{"compound": "alpha-aluminum oxide", "space_group": "R-3c, no. 167", "system": "Zn_{Al}–Zn_{Al} center, charge 0, spin 1, about Ci symmetry, nucleus: Zn with 6 O at 1.91 to 2.16 Å, part of the defect, 1.98 Å from the atom with the most spin, mean of 2 alike", "method": "DD-PBE0 on HSE06 geometries", "remark": "HSE06, which gave the structure, may spread the hole too far; the sign means little, as η is near 1", "zinc-67 nuclear quadrupole coupling constant (NQCC) [MHz]": -16.5}